Compound & Space group & Case & Functional & E$_{vac}$ − E$_{CBM}$ [eV] & measured \\
\hline
orthorhombic ordered Hg$_{0.25}$Zn$_{0.75}$Se(010) surface & Pmn2$_1$ & Zn$_2$Se$_2$ termination above Se, from the bulk band edges & r2SCAN+rVV10 & 4.74 & - \\
Pb3O4 & P42/mbc & (110) surface, ending in Pb over O, from the bulk band edges & r2SCAN meta-GGA & 3.49 & - \\
monoclinic SrNb$_2$O$_6$(10$\bar{1}$) surface & C2/m & O termination above O and Nb, from the bulk band edges & r2SCAN meta-GGA & 3.27 & - \\
orthorhombic TeO$_2$(110) surface & Ima2 & O termination above Te, from the bulk band edges & r2SCAN meta-GGA & 3.23 & - \\
trigonal SrSnTeO$_6$(0001) surface & P312 & a half layer of Sr termination above 3 O, from the bulk band edges & HSE06 hybrid DFT & 1.38 & - \\
orthorhombic AgPtAsS$_2$(001) surface & Cmc2$_1$ & S termination above S and AgPt, from the bulk band edges & r2SCAN meta-GGA & 5.56 & - \\
rhombohedral GaRhF$_6$(01$\bar{1}$2) surface & R$\bar{3}$ & F termination above 2 F, from the bulk band edges & r2SCAN meta-GGA & 6.78 & - \\
orthorhombic BaLaAlO$_4$(010) surface & P2$_1$2$_1$2$_1$ & a half layer of La$_2$O$_2$ termination above BaO, pattern: 1 of 2 that end so, from the bulk band edges & HSE06 hybrid DFT & -1.10 & - \\
monoclinic Cs$_2$GeSe$_3$(001) surface & C2/m & a half layer of Se termination above CsGe, from the bulk band edges & HSE06 hybrid DFT & 3.01 & - \\
monoclinic CsSbO$_2$(110) surface & C2/c & Cs termination above O, from the bulk band edges & r2SCAN meta-GGA & 0.46 & - \\
MnAlSi & I4mm & (001) surface, ending in Al over Mn, from the bulk band edges & r2SCAN meta-GGA & 2.70 & - \\
monoclinic BaAs$_2$(010) surface & Pc & a half layer of Ba termination above 2 As, Ba and As, from the bulk band edges & r2SCAN+rVV10 & 2.55 & - \\
monoclinic Cu$_2$HgSiTeS$_3$(010) surface & Cm & CuS termination above HgSiTeS, from the bulk band edges & r2SCAN meta-GGA & 4.89 & - \\
monoclinic Zn(N$_3$)$_2$(001) surface & P2$_1$/c & N termination above N, N (out of 3 N), N, 2 N (out of 3 N), Zn and N, from the bulk band edges & r2SCAN+rVV10 & 3.51 & - \\
cubic BaSnO3 & Pm-3m & (210) surface, ending in half a plane of BaO over SnO2, from the bulk band edges & r2SCAN meta-GGA & 3.62 & BaSnO3 (Pm-3m): electron affinity 3.91 eV \\
cubic SrZrO3 & Pm-3m & (100) surface, ending in ZrO2 over SrO, from the bulk band edges & r2SCAN meta-GGA & 1.05 & - \\
tetragonal Ag$_2$BeSnS$_4$(001) surface & I$\bar{4}$2m & a half layer of Ag termination above 2 S, from the bulk band edges & HSE06 hybrid DFT & 3.74 & - \\
orthorhombic TiO(SO$_4$) & Pnma & (001) facet, O termination above Ti, from the bulk band edges & r2SCAN meta-GGA & 4.41 & - \\
zinc-blende MgS(210) surface & - & a half layer of S termination above Mg, from the bulk band edges & r2SCAN meta-GGA & 2.85 & - \\
ordered inverse spinel Mg$_2$SnO$_4$(001) surface & P4$_1$22 & a half layer of Mg termination above MgSnO$_4$, from the bulk band edges & r2SCAN meta-GGA & 2.81 & - \\
wolframite-type InVO4 & P2/c & (010) surface, ending in 2 O over In, from the bulk band edges & HSE06 hybrid DFT & 4.67 & - \\
triclinic Na$_2$Cu$_2$Si$_4$O$_{11}$(01$\bar{1}$) surface & P$\bar{1}$ & Cu termination above NaO, from the bulk band edges & r2SCAN meta-GGA & 3.97 & - \\
monoclinic LaSiP$_3$(102) surface & P2$_1$/c & La termination above P, from the bulk band edges & r2SCAN meta-GGA & 3.56 & - \\
orthorhombic Rb$_3$Cu$_2$Cl$_7$(110) surface & Ccce & Cl (out of RbCl$_2$) termination above RbCl (out of RbCl$_2$) and Cl, from the bulk band edges & r2SCAN+rVV10 & 5.72 & - \\